Simulation summary

Formula; System; Method; Remark; Result
amorphous indium gallium oxide with an atomic In:Ga ratio of 1:5; "Ga atom (bonded to 5 O; 3.81 Å from the defect) at interstitial H (charge -1; as H on metal; nearest metals Ga at 1.5 Å, Ga at 2.7 Å, Ga at 2.8 Å, Ga at 2.9 Å and Ga at 3.1 Å)"; HSE06 on r2SCAN geometries; "such values missed their lab check; a learned potential made the glass; usually not the lowest form at this charge; the sign means little, as η is near 1"; quadrupole coupling C_Q of ⁷¹Ga 11.3 MHz
amorphous gallium zinc oxide with an atomic Ga:Zn ratio of 5:1; "Ga atom (bonded to 4 O; 3.08 Å from the defect) at an O vacancy holding two H (charge +2; as one H on metal and a hydroxyl; the missing O was bonded to 3 Ga; nearest metals Ga at 1.9 Å, Ga at 2.0 Å, Ga at 2.1 Å, Zn at 3.0 Å and Ga at 3.1 Å)"; DFT (r2SCAN); "such values missed their lab check; a learned potential made the glass"; "quadrupole coupling C_Q of ⁷¹Ga 17.1 MHz; field-gradient asymmetry η 0.37"
amorphous 1:4:1 indium-gallium-zinc oxide; "Ga atom (bonded to 4 O; 3.89 Å from the defect) at an O vacancy holding one H (charge +1; as H on metal; the missing O was bonded to 2 Ga; nearest metals Ga at 1.8 Å, Ga at 2.4 Å, Zn at 2.7 Å, Ga at 2.9 Å and Zn at 3.0 Å)"; DFT (r2SCAN); "such values missed their lab check; a learned potential made the glass"; "quadrupole coupling C_Q of ⁷¹Ga 9.5 MHz; field-gradient asymmetry η 0.70"
amorphous indium gallium oxide with an atomic In:Ga ratio of 1:2; "Ga atom (bonded to 5 O; 2.32 Å from the defect) at an O vacancy with two H 3.5 and 4.1 Å away (charge 0; as two H on metals; the missing O was bonded to 1 In and 2 Ga; the metals nearest to the vacant site are Ga at 2.0 Å, In at 2.0 Å, Ga at 2.3 Å, In at 3.0 Å and In at 3.5 Å)"; HSE06 on r2SCAN geometries; "such values missed their lab check; a learned potential made the glass"; quadrupole coupling C_Q of ⁷¹Ga -21.1 MHz
amorphous indium gallium oxide with an atomic In:Ga ratio of 2:1; Ga atom (bonded to 5 O at 1.84 to 2.16 Å), defect-free, melt-quenched sample 6; r2SCAN with semicore states; "such values missed their lab check; a learned potential made the glass"; quadrupole coupling C_Q of ⁷¹Ga 18.1 MHz
amorphous Ga-Zn oxide (Ga:Zn = 2:1); "Ga atom (bonded to 4 O; 3.87 Å from the defect) at an O vacancy holding one H (charge -1; as H on metal; the missing O was bonded to 3 Ga; nearest metals Ga at 1.7 Å, Ga at 1.8 Å, Ga at 2.2 Å, Zn at 2.9 Å and Ga at 3.1 Å)"; DFT (r2SCAN); "such values missed their lab check; a learned potential made the glass; metals trap two of the electrons"; "quadrupole coupling C_Q of ⁷¹Ga 21.4 MHz; field-gradient asymmetry η 0.60"
a-Ga2O3; "Ga atom (bonded to 5 O; to 4 O without the defect; 3.20 Å from the defect) at an O vacancy (charge +2; the missing O was bonded to 3 Ga; nearest metals Ga at 1.9 Å, Ga at 2.4 Å, Ga at 2.7 Å, Ga at 3.0 Å and Ga at 3.2 Å)"; DFT (r2SCAN); "such values missed their lab check; a learned potential made the glass"; "quadrupole coupling C_Q of ⁷¹Ga -16.0 MHz; field-gradient asymmetry η 0.53"
amorphous gallium zinc oxide with an atomic Ga:Zn ratio of 1:1; "Ga atom (bonded to 4 O; 3.05 Å from the defect) at interstitial H (charge -1; as H on metal; nearest metals Zn at 1.7 Å, Zn at 1.8 Å, Ga at 3.0 Å, Ga at 3.1 Å and Ga at 3.1 Å)"; HSE06 on r2SCAN geometries; "such values missed their lab check; a learned potential made the glass; usually not the lowest form at this charge"; quadrupole coupling C_Q of ⁷¹Ga 15.1 MHz
amorphous In-Ga-Zn oxide (In:Ga:Zn = 1:2:1); Ga atom (bonded to 4 O at 1.82 to 1.86 Å), defect-free, quenched sample 8; r2SCAN with semicore states; "such values missed their lab check; a learned potential made the glass"; quadrupole coupling C_Q of ⁷¹Ga 10.3 MHz
amorphous In-Ga-Zn oxide (In:Ga:Zn = 2:3:1); "Ga atom (bonded to 4 O; 3.74 Å from the defect) at interstitial H (charge -1; as H on metal; nearest metals Ga at 1.5 Å, Ga at 2.4 Å, Ga at 2.8 Å, Ga at 3.1 Å and Ga at 3.3 Å)"; DFT (r2SCAN); "such values missed their lab check; a learned potential made the glass; usually not the lowest form at this charge; includes a lasting rearrangement of the glass; the sign means little, as η is near 1"; "quadrupole coupling C_Q of ⁷¹Ga 13.0 MHz; field-gradient asymmetry η 0.91"